HSE06 on r2SCAN geometries predicts that an O atom (bonded to 2 In and 1 Ga; 3.08 Å from the defect) at an O vacancy holding two H (charge 0; as two H on metals; the missing O was bonded to 2 In and 1 Ga; nearest metals Ga at 1.8 Å, In at 2.3 Å, In at 2.4 Å, Ga at 3.2 Å and Ga at 3.4 Å) in underdense amorphous InGaZnO₄ of density 5.24 g/cm³ (remark: such values missed their lab check; a learned potential made the glass) has a ¹⁷O quadrupole coupling C_Q (eQV_zz/h) of 5.29 MHz.

HSE06 ΔSCF on r2SCAN+rVV10 geometries predicts that a C atom (bonded to 3 H and C; one of 4 alike) of intact adsorbed SiH3(NiPr2) on dehydrated amorphous SiO₂ surface exposing strained silicon atoms and bearing 1.4 free OH groups per square nanometer (coverage = 0.69/nm2) (remark: its lab check passed, but had no case like this; one small patch, and a learned potential made the glass; the surface is metastable, as it has a lower form; at best metastable, as a reacted form is lower) has a BE(C 1s) relative to E_vac of the surface prior to adsorption (single-line experimental calibration) of 290.56 eV.

optB88-vdW//r2SCAN+rVV10 gives the reaction O-H* + MoOF4 → O-MoOF3* + HF at a full inhibitor layer of aniline (bound by aniline + OH* → C6H6N* + H2O; 4.5 per nm²) on a-Al₂O₃ with a surface OH coverage of 7.2 per nm² (surface cell area 1.11 nm²) (remark: not checked against measurements; from a constrained structure, not a true saddle; one patch of a glass that a learned potential made; the slab has a lower form; the true top may be higher) an ETS − E(separated reactants) of 1.51 eV, an activation barrier from the adsorbed state of 2.05 eV and an increase in TS energy caused by the inhibitor, relative to the uninhibited surface, each at its best site of 2.72 eV.

detailed balance with unit sticking on optB88-vdW//rev-vdW-DF2 predicts that Al(Me-amd)Cl2 adsorbed on Al-terminated RuAl(100) (Me-amd: N,N'-dimethylacetamidinate) (remark: the same calculation in rev-vdW-DF2 missed its lab check on binding energies) has a common logarithm of the desorption rate coefficient k_des in s⁻¹ at 200 °C of -5.0, a common logarithm of the desorption rate coefficient k_des in s⁻¹ at 300 °C of -0.6 and a common logarithm of the desorption rate coefficient k_des in s⁻¹ at 400 °C of 2.4.

rev-vdW-DF2 gives an ordered monolayer of the alkyne C6H10 (R-C≡CH → RCC* + ½ H2, R = butyl) on clean Mo(110) single-crystal surface (Γ = 3.58 molecules nm⁻², 1/cell) (remark: this kind of calculation missed its lab check; such changes were mostly too negative) a ΔΦ of -0.88 eV.

PBEsol + Landauer transport predicts that tin substituted for nickel at the (110) twin boundary in MnP-structured NiSi (1.47 at/nm² of solute) (remark: the same calculation in r2SCAN missed its lab check on pure metals' clean boundaries; may not be converged) has a change in specific resistance relative to the clean grain boundary of 0.020 fΩ m², an AR of 1.17 fΩ m², an average probability of electron reflection of 41.9 % and a conductance per area from the Landauer formula of 0.3585 ×10¹⁵ S/m².

HSE06-D3(BJ)//r2SCAN+rVV10 predicts that the reaction O-H* + Hf(OtBu)4 → O-Hf(OtBu)3* + tBuOH (Hf(OtBu)4 = tetrakis(tert-butoxo)hafnium) at a full inhibitor layer of butylphosphonic acid (bound by BuPO3H2 + OH* → PC4H10O3* + H2O; 3.3 per nm²), less one molecule per cell, on a-HfO₂ with a surface OH coverage of 6.7 per nm² (surface cell area 1.19 nm²) (remark: not checked against measurements; a surface atom is drawn up, over an unknown barrier; one patch of a glass that a learned potential made; the separated products may be too high) has a reaction energy including product desorption, relative to the separated reactants of 0.15 eV.

r²SCAN predicts that V_Si in β-Si₃N₄ in No. 176 (spin magnetic moments of 1 and 0 μB in charge states -1 and -2, respectively) (remark: from an extrapolated curve; such values missed their lab check) has an E(q = -1, Req of q = -2) − E(q = -1, Req of q = -1) of 0.48 eV and a mean number of phonons emitted (Huang–Rhys factor) on relaxing in charge state -1 from the charge -2 geometry of 7.2.

rev-vdW-DF2 predicts that gaseous InC9F6H16NO2 in the saturated vapor over solid In2(C7H10F6NO2)2(Me)4 (C7H10F6NO2 has SMILES COCCNCC([O-])(C(F)(F)F)C(F)(F)F) (molecular solid, space group: P21/c, formula units per primitive cell: 2) (remark: this method missed its lab check on differences between like compounds; melting and decomposition are ignored; this method overstates metal-organics' vapor pressures, on average over tenfold; this functional's sublimation energies depend on the pseudopotentials) has a mole fraction at the temperature giving a vapor pressure of 1 Torr of 1.

HSE06 on r2SCAN geometries predicts that an In atom (bonded to 5 O at 2.08 to 2.31 Å) in amorphous In-Zn oxide (In:Zn = 1:3) (defect-free, quenched sample 3) (remark: such values missed their lab check, which had only other elements; a learned potential made the glass) has a ¹¹⁵In C_Q of 274 MHz.

r2SCAN+rVV10 gives Ti adatom on free-standing 1H-phase MoS₂ monolayer under 4% biaxial tension with a top-face and a bottom-face S vacancy placed as close as possible (at its landing site) (remark: this method missed its lab check) a distance of the atom from the monolayer mid-plane of 1.65 Å.

rev-vdW-DF2 predicts that CHC on I-precovered Ru(0001) (5.9 I/nm²) (supercell area of 1.02 nm²) (remark: this method missed its lab check on clean surfaces) has a formation energy (reference species: CH₄(g), H₂(g)) of 3.02 eV and a change in E_ads with respect to the pristine surface (positive = less strongly bound) of 1.18 eV.

r²SCAN predicts that Cl on O's site next to a vacancy of O in Cu2O in Pn-3m (charge -1, atom: Cu with 1 Cl at 2.15 Å and 5 Cu at 2.34 to 2.65 Å, part of the defect) has a Cu Bader charge q (ground state) of 0.18 e and a Bader charge difference Δq of Cu (defective minus pristine crystal) of -0.37 e.

HSE predicts that interstitial H near the interface of Si3N4 on Si(001) (8.5 Å into the Si from interface 1, bonded to 2 Si at charge +1, bonded to 1 Si at charge -1) (remark: one site in one model; a metastable level; this method missed its lab check) has a 0/-1 trap level above the valence band edge of amorphous Si₃N₄ of 2.32 eV and a (0/-1) charge transition level below the CBM of amorphous Si₃N₄ of 2.12 eV.

r²SCAN predicts that an O vacancy in amorphous In-Ga-Zn oxide (In:Ga:Zn = 2:1:1) (171-atom sample no. 8) (remark: a learned potential made the glass; not checked against measurements) has a mean ΔE over all O sites (local relaxation only, reference: most stable form found), charge +2 of 1.82 eV and a standard deviation of the energy over all O sites at charge +2, each only locally relaxed of 0.68 eV.

RPBE on r2SCAN geometries gives the recoil ejection of Cl from the surface of Cl-modified TiN(100) (5.6 Cl nm⁻² added to the bare surface) (PKA: outermost Cl with 1 Cl–Ti bond to the surface, direction: outward normal, cell: 0.71 nm², temperature: 0 K) (remark: not checked against measurements) an unrelaxed removal energy of neutral Cl (all atoms fixed) of 3.77 eV.

r²SCAN gives a Ga atom (bonded to 4 O; 3.67 Å from the defect) at an O vacancy (charge 0; the missing O was bonded to 2 In and 1 Ga; nearest metals Ga at 1.7 Å, In at 1.9 Å, In at 2.0 Å, Ga at 3.7 Å and In at 3.7 Å) in amorphous In-Ga mixed oxide with a molar In-to-Ga ratio of 1:1 (remark: such values missed their lab check; a learned potential made the glass; the structure isn't a minimum in HSE06; the sign means little, as η is near 1) a ⁷¹Ga quadrupole coupling constant (C_Q) of -4.8 MHz and a quadrupole asymmetry parameter η of 0.98.

DFT-LDA gives Be-doped, O-deficient tetragonal HfO₂ (P42/nmc) with Be on 3.12% of cation sites and compensating vacancies on 1.56% of O sites (0% biaxial strain relative to the polar phase's (001) plane, lowest-energy orientation for this phase, one Hf₃₁BeO₆₃ SQS cell) (remark: the same calculation in r2SCAN+rVV10 missed its lab check; the tetragonal cell is distorted, and is tetragonal only on average) a mean static dielectric constant at fixed strain of 32.3, an out-of-plane static dielectric constant (constant strain, c axis in plane) of 34.3, a smallest principal value of εr^S (static) of 19.9, an intermediate principal component of the static permittivity tensor (clamped) of 34.3 and a greatest principal value of the static relative permittivity tensor at zero strain change of 42.7.

ωB97M-V/SMD//B3LYP-D4 gives the Si(NHSiH₃)₂(OH)-NHSiH₃ + 2 HF reaction in water (Si–N cleavage, silicon nitride cluster model) (3 more waters included explicitly, 1 mol dm⁻³ etchant with its components already associated, proceeds associatively) (remark: this method missed its lab check) a relative electronic energy of the pre-reactive complex (separated reactants set to zero) of -45.1 kJ/mol, an electronic energy ΔE of transition state 1 (hydrogen transfer and Si–F bond formation) referenced to the free reactants of -30.5 kJ/mol, a ΔE_elec of the intermediate (adduct) vs. separated reactants of -82.8 kJ/mol, an Eel(TS2, Si–N cleavage) − Eel(separated reactants) of -72.1 kJ/mol and a ΔE_elec of the product complex vs. separated reactants of -136.6 kJ/mol.

optB88-vdW//rev-vdW-DF2 gives the reaction CH₂NC(CH₃)NC* + O* → CHNC(CH₃)NC* + OH* on the Ir(111) surface (remark: the same calculation in rev-vdW-DF2 missed its lab check) an activation barrier with respect to the separately adsorbed reactants of 1.05 eV.

GGA-PBEsol gives CoSi2 in Fm-3m (fluorite-type structure, under a constant hydrostatic pressure of 4 GPa, in tension along [111], other stresses relaxed, stress and strain counted from the hydrostatic state) (remark: not checked against measurements; in r2SCAN an instability sets in before the peak) a theoretical tensile strength, taken at the first true-stress peak of 37.1 GPa and a critical engineering strain εc at peak tensile stress of 30 %.

r2SCAN + Boltzmann transport with a constant mean free path gives pyrite CuTe₂ (at the r2SCAN equilibrium geometry) (remark: this method missed its lab check; the bands' parts of the mean Hall coefficient nearly cancel, so unequal scattering could change even its sign) a Hall carrier density at 295 K from the absolute value of the average Hall coefficient of 5.73 ×10²² cm⁻³ and a μH(295 K) per nm of mean free path of 0.542 cm²/(V s).

HSE06 on r2SCAN geometries predicts that a Ga atom (bonded to 5 O at 1.86 to 2.09 Å) in amorphous oxide with a metal composition of In:Ga:Zn = 3:2:1 (quenched, defect-free, sample ID 1) (remark: such values missed their lab check; a learned potential made the glass) has a ⁷¹Ga quadrupole coupling constant (C_Q) of -12.2 MHz.

HISS predicts that a Si dangling bond back-bonded to three Si atoms near the HfO₂/Si(001) interface (0.7 Å into the Si from interface 2, the lower (001) face of Si against HfO2, total charge 0, reaction: Si• + H2O → Si-OH + H) (remark: one path at one site in one model; the released atom ends up bonded, not free; an end point may not be fully relaxed; the path dips below its end; not checked against measurements) has a formation energy of the final state from the neutral dangling bond and gas-phase H₂O of -0.99 eV.

ωB97M-V/SMD//B3LYP-D4 predicts that the fifth transition state in the aqueous cleavage of the Si-N bond of Si(OSiH3)2(NH2)-NHSiH3 (a cluster model of silicon oxynitride) by water (helped by H3PO4) (3 further explicit waters, etchant at 1 mol/L, associative path; at this point: Si-O breaks) has a Wiberg bond index of the Si–N bond to the leaving group of 0.47, an intrinsic atomic orbital (IAO) charge on the Si center of 1.81 e and an intrinsic atomic orbital (IAO) charge of the departing nitrogen of -0.93 e.

LAK on r2SCAN geometries predicts that the metal atom (of those within 4 Å) whose 1s level changes most at an O vacancy (charge +2) in amorphous oxide with a metal composition of In:Ga:Zn = 1:3:2 (remark: such values missed their lab check; a learned potential made the glass; some sites include a lasting rearrangement of the glass) has a mean absolute ⁷¹Ga quadrupolar coupling constant C_Q over 7 sites where that atom is Ga of 36.2 MHz, a min abs(C_Q) of ⁷¹Ga for 7 sites with Ga as that atom of 18.7 MHz, a largest magnitude of the ⁷¹Ga quadrupole coupling constant C_Q over 7 sites where the metal is Ga of 63.5 MHz and a 1σ spread in the absolute ⁷¹Ga quadrupole coupling constant C_Q across 7 sites where the atom is Ga of 17.1 MHz.

LAK + Boltzmann transport with a constant mean free path gives monoclinic CoSb2 in P21/c (r2SCAN structure, axes b < a < c) (remark: not checked against measurements; its Fermi surface is small, so slight doping could change this greatly) a [ρ(B) − ρ(0)]/ρ(0) (orbital, B ⊥ J, mean of three axes, Bλ = 100 T nm) of 2.9 %, a [ρ(B) − ρ(0)]/ρ(0) (orbital, B ⊥ J, mean of three axes, Bλ = 1000 T nm) of 140 %, a longitudinal orbital magnetoresistance Δρ/ρ at Bℓ = 100 T nm, averaged over three axes of 0.89 % and a longitudinal orbital magnetoresistance Δρ/ρ at Bℓ = 1000 T nm, averaged over three axes of 18 %.

PBE0-D3(BJ)//ωB97X-D3(BJ) gives the gas-phase electron-impact dissociative ionization Ga(PH₃) + e⁻ → PH₃⁺ + Ga + 2e⁻ (remark: not checked against measurements) a thermochemical threshold at 0 K of 10.05 eV.

ωB97M-V//ωB97X-D3(BJ) predicts that MoOCl(OH)⁺ → Cl⁺ + MoO(OH) in the gas phase (remark: not checked against measurements) has an energy change on dissociation at 0 K of 8.61 eV.

B3LYP-D4/C-PCM with no outer waters predicts that [SnCl₂(OH)]− in water (S = 0 state in trigonal-pyramidal geometry) has a bond distance d(O–H) for the H with the most positive atomic charge of 0.971 Å, a ZPE correction of 35.0 kJ/mol and a number of atoms directly bonded to the tin atom of 3.

ωB97X-D3(BJ) predicts that the reactant complex of the gas-phase ligand exchange Pt(acac)2 + AlCl3 → Pt(acac)Cl + Al(acac)Cl2 (singlet; acac: acetylacetonate) has an entropy minus the summed entropies of the isolated reactants, all at 1 bar and 298 K of -167.3 J/(mol K) and a sum of Hirshfeld charges on the atoms of the first reactant of 0.39 e.

HISS gives the Si₂N dangling-bond center near the Si(001)–Si₄O₅N₂ interface after F addition (within non-crystalline Si₄O₅N₂, 3.7 Å from interface no. 2) (remark: one site in one model; shallow levels aren't counted; a lower structure may be missing) a thermodynamically stable charge state across the entire band gap of Si of 0.00 e.